Crystal, Space group, Theory, Result
Tl2ZnSnSe4, #121, r2SCAN+rVV10 shifted to the HSE06 gap, calculated onset above band gap 1.10 eV; onset of direct absorption at 10 per μm 2.47 eV; direct absorption at 589 nm 1.9 per μm; efficiency of an ideal solar cell 0.5 μm thick by direct absorption 9.4 %
Ca2YGa4, #71, DFT-r2SCAN, shear modulus 38.5 GPa; Young's modulus 92.9 GPa; Poisson ratio 0.21; density 4.47 g/cm³; hydrostatic bulk modulus 51.3 GPa; universal anisotropy index 0.36